DFT results

We ran DD-r2SCAN on the Ge_{Ga}–H_{i} complex in wurtzite GaN (total spin moment of 1 μB in the +1 charge state and 0 μB in the 0 charge state, with a metastable structure in the 0 charge state) (remark: one charge is never the lowest (negative U); the pair isn't bound at some charges) and found that its mass-weighted displacement ΔQ between the charge states (+1/0) is 2.23 amu^½ Å and its largest displacement of an atom between the charge states (+1/0) is 0.21 Å.
When a Mg_{Si} center in 4H-SiC (Si_k site, net magnetic moment 3 μB when the charge is +1 and 2 μB when it is 0) is calculated with HISS, the mass-weighted displacement ΔQ between the charge states (+1/0) is 0.86 amu^½ Å and the largest displacement of an atom between the charge states (+1/0) is 0.06 Å.
We ran HSE06 on a Fe_{C} center in cubic diamond (C) (overall spin moment 1 μB when the defect charge is +1, 0 μB when it is 0) and found that its mass-weighted displacement ΔQ between the charge states (+1/0) is 0.19 amu^½ Å and its largest displacement of an atom between the charge states (+1/0) is 0.02 Å.
We ran HISS on an Os_{Ge} center in Ge-I (overall spin moment 0 μB when the defect charge is 0, 1 μB when it is -1) and found that its mass-weighted displacement ΔQ between the charge states (0/-1) is 2.66 amu^½ Å and its largest displacement of an atom between the charge states (0/-1) is 0.11 Å.